Zn3Hg2MgTe6 (space group P3m1), Cd-for-Hg substitution (CdHg) (site 2 of 2), 1 in 8 by PET-OMAD-S (machine-learned potential) → substitution energy -0.49 eV
Cu7Al (space group Fm-3m), Pb substituting for Al, 1 in 4 by r²SCAN → substitution energy 2.14 eV
Sr4GeTeI2 (space group P2/m), As substituting for Ge, 1 in 4 by PBEsol → substitution energy -1.56 eV
Bi2Pd (space group Fm-3m), Mg substituting for Bi, 1 in 16 by MACE-MPA-0 (machine-learned potential) → substitution energy -0.43 eV
Al5GaN3P3 (space group P3m1), Sn-for-P substitution (SnP) (next to 4 Al), 1 in 12 by r²SCAN+D3(BJ) (remark: doubtful) → substitution energy 3.60 eV
chalcopyrite silver indium disulfide (space group I-42d), Au-for-In substitution (AuIn), 1 in 8 by SG4 → substitution energy 2.58 eV
Heusler Ni2LiGe, Zn-for-Ni substitution (ZnNi), 1 in 16 by AM05 (remark: doubtful: it includes the strain energy of another functional's geometry) → substitution energy 0.61 eV
Cr3Sr2As2O2 (space group C2), Te-for-As substitution (TeAs), 1 in 8 by r²SCAN (remark: doubtful: it includes the strain energy of another functional's geometry) → substitution energy 0.26 eV
Pd2Sc3 (space group R-3), W-for-Sc substitution (WSc) (10-fold site), 1 in 18 by PBEsol → substitution energy 2.55 eV
CaMgScIn (space group F-43m), Li substituting for Mg, 1 in 8 by r²SCAN → substitution energy -0.01 eV
Zn2Cd5Se7 (space group Cm), P-for-Se substitution (PSe) (site 1 of 7), 1 in 21 by PET-OMat-S+D3(BJ) (machine-learned potential) → substitution energy 1.74 eV
Ga5N2As2Sb (space group R3m), Si-for-As substitution (SiAs) (site 1 of 2), 1 in 8 by r²SCAN → substitution energy 1.17 eV